First-principles data

| Compound | Case | Functional | Remark | ΔG at 25 °C [kJ/mol] |
|---|---|---|---|---|
| aqueous reaction H3PO4 + Zn(OH)(OIn(OH)2(H2O))(H2O)2 → Zn(OH)(OP(O)(OH)2)(H2O)2 + In(OH)3(H2O) | un-ionized molecules at 1 M in pure water, without explicit solvation | ωB97M-V/C-PCM//B3LYP-D4 | checked against only a few measurements | 21.3 |
| reaction HF + SiF(SiH3)3 → SiF2(SiH3)2 + SiH4 in aqueous solution | un-ionized molecules at 1 M in pure water, without explicit solvation | r2SCAN-D4/SMD//B3LYP-D4 | checked against only a few measurements; the continuum hydrates HF too weakly | -123.8 |
| the aqueous reaction SiF(NHSiH3)3 + H2O → SiH3(NH2) + SiF(OH)(NHSiH3)2 | undissociated molecules at 1 mol/L in pure water, no explicit solvent | r2SCAN-D4/SMD//B3LYP-D4 | checked against only a few measurements | -37.9 |
| reaction CH3C(O)OOH + GeH3(GeH3) → CH3COOH + GeH2(OH)(GeH3) in aqueous solution | un-ionized molecules at 1 M in pure water, without explicit solvation | PBE0-D3(BJ)/SMD//B3LYP-D4 | checked against only a few measurements | -349.7 |
| reaction HCl + Zr(OH)3(OZrF3) → ZrF3Cl + Zr(OH)4 in aqueous solution | un-ionized molecules at 1 M in pure water, without explicit solvation | ωB97M-V/C-PCM//B3LYP-D4 | checked against only a few measurements | 0.4 |
| aqueous reaction Si(NH2)3(NHSi(OH)3) + H3PO4 → Si(NH2)3(OP(O)(OH)2) + Si(OH)3(NH2) | un-ionized molecules at 1 M in pure water, without explicit solvation | PBE0-D3(BJ)/SMD//B3LYP-D4 | checked against only a few measurements | -71.5 |
| reaction NH2OH + Si(OH)3(CH2SiH3) → SiH3(CH3) + Si(OH)3(ONH2) in aqueous solution | un-ionized molecules at 1 M in pure water, without explicit solvation | LC-ωPBE-D3(BJ)/SMD//B3LYP-D4 | checked against only a few measurements | -73.8 |
| aqueous reaction H3PO4 + H4O4Si2 (SMILES O[Si]1(O)O[SiH2]O1) → Si(OH)2(OSiH2OH)(OP(O)(OH)2) | un-ionized molecules at 1 M in pure water, without explicit solvation | r2SCAN-D4/SMD//B3LYP-D4 | checked against only a few measurements | -86.8 |